crystal	case	functional	remark	result
amorphous InGaZnO4 with a low mass density of 5.53 g cm⁻³	O atom (bonded to 1 Ga and 2 Zn; 3.05 Å from the defect) at interstitial H (charge +1; as a hydroxyl; nearest metals Ga at 2.4 Å, In at 2.7 Å, Ga at 2.8 Å, Zn at 2.9 Å and In at 3.5 Å)	LAK on r2SCAN geometries	such values missed their lab check; a learned potential made the glass	quadrupole coupling C_Q of ¹⁷O 5.32 MHz
amorphous In-Ga-Zn-O (In:Ga:Zn = 3:1:2)	O atom (bonded to 2 In and 1 Zn at 1.90 to 2.06 Å), undefected host, quenched structure no. 1	DFT-r2SCAN	such values missed their lab check; a learned potential made the glass	quadrupole coupling C_Q of ¹⁷O 5.36 MHz; field-gradient asymmetry η 0.11
amorphous In-Ga-Zn oxide (In:Ga:Zn = 1:2:1)	O atom (bonded to 2 In and 1 Zn; to 1 In, 1 Ga and 1 Zn without the defect; 2.91 Å from the defect) at an O vacancy holding one H (charge -1; as H on metal; the missing O was bonded to 1 In, 2 Ga and 1 Zn; nearest metals Zn at 1.8 Å, In at 2.2 Å, Ga at 2.4 Å, Ga at 3.1 Å and Zn at 3.4 Å)	HSE06 on r2SCAN geometries	such values missed their lab check; a learned potential made the glass; it may ionize in a larger cell; metals trap two of the electrons, and in HSE06 such forms are almost never as stable as charge +1	quadrupole coupling C_Q of ¹⁷O 3.45 MHz
amorphous In-Ga-Zn oxide (In:Ga:Zn = 3:1:1)	O atom (bonded to 1 Ga and 2 Zn at 1.79 to 1.94 Å) (the higher in coupling of 2 such), defect-free, quenched sample 4	LAK on r2SCAN geometries	such values missed their lab check; a learned potential made the glass; the sign means little, as η is near 1	quadrupole coupling C_Q of ¹⁷O 4.51 MHz
amorphous In-Ga-Zn-O (In:Ga:Zn = 1:3:6)	O atom (bonded to 1 In, 1 Ga and 1 Zn; 3.97 Å from the defect) at interstitial H (charge -1; as a hydroxyl; nearest metals Zn at 2.5 Å, Zn at 2.6 Å, In at 2.7 Å, Ga at 3.0 Å and Zn at 3.0 Å)	LAK on r2SCAN geometries	such values missed their lab check; a learned potential made the glass; it may ionize in a larger cell; metals trap two of the electrons, and in HSE06 such forms are almost never as stable as charge +1; includes a lasting rearrangement of the glass	quadrupole coupling C_Q of ¹⁷O 5.04 MHz
amorphous In-Ga-Zn-O (In:Ga:Zn = 5:1:3)	O atom (bonded to 2 In and 2 Zn at 1.99 to 2.26 Å), undefected host, quenched structure no. 3	DFT-r2SCAN	such values missed their lab check; a learned potential made the glass	quadrupole coupling C_Q of ¹⁷O -3.06 MHz; field-gradient asymmetry η 0.22
amorphous indium-gallium oxide (1:2 In:Ga)	O atom (bonded to 1 In and 2 Ga; 3.69 Å from the defect) at an O vacancy holding two H (charge 0; as two H on metals; the missing O was bonded to 4 Ga; nearest metals Ga at 1.6 Å, Ga at 2.1 Å, Ga at 2.3 Å, Ga at 2.3 Å and Ga at 3.2 Å)	LAK on r2SCAN geometries	such values missed their lab check; a learned potential made the glass	quadrupole coupling C_Q of ¹⁷O 4.49 MHz
amorphous In-Zn oxide (In:Zn = 1:2)	O atom (bonded to 2 In and 2 Zn; 3.72 Å from the defect) at an O vacancy (charge +2; the missing O was bonded to 1 In and 3 Zn; nearest metals Zn at 2.0 Å, Zn at 2.2 Å, In at 2.4 Å, Zn at 2.7 Å and Zn at 3.3 Å)	LAK on r2SCAN geometries	such values missed their lab check; a learned potential made the glass; includes a lasting rearrangement of the glass	quadrupole coupling C_Q of ¹⁷O -1.40 MHz